Computed values

| formula | space group | system | method | remark | result |
|---|---|---|---|---|---|
| InGaNSb | P3m1, #156 | (11-20) slab, thickness t = 3.9 Å | vdW-DF-C09 | - | electron affinity 3.44 eV |
| Ge5Si2C | P3m1, #156 | (11-20) slab, thickness t = 5.6 Å | PBEsol | doubtful | density of states within about 0.2 eV of the Fermi level 0.229 states/eV per atom |
| LaCuSi | P63/mmc | Ga substituting for Si, 1 in 8 | PBE | doubtful: it includes the strain energy of another functional's geometry | substitution energy 0.53 eV |
| HfTiGe2Si2 | F222, #22 | - | PET-MAD-S 1.6 (machine-learned potential) | - | bulk modulus 117 GPa |